DFT-HSE06 predicts that scheelite-type LuVO4 in I4_1/a, No. 88 has a calculated largest energy gap near the Fermi level of 4.153 eV and a calculated energy separation between the highest filled and lowest empty states of 4.153 eV. As measured, LuVO4 (I41/amd) has a band gap of 3.8 eV (single crystal).
MS-PBEl predicts that YbVO4 in I4_1/amd, No. 141 (remark: 4f levels left out; 4f moments left out) has a maximum local spin moment of 0.000 μ_B.